First-principles data

Task: estimate the DFT (r2SCAN) result for the (1 0 0) face of orthorhombic perovskite CaMnO3 (8.0 Å thin film) (remark: not the ground state).
Answer: magnetization M 0.6 Bohr magnetons per atom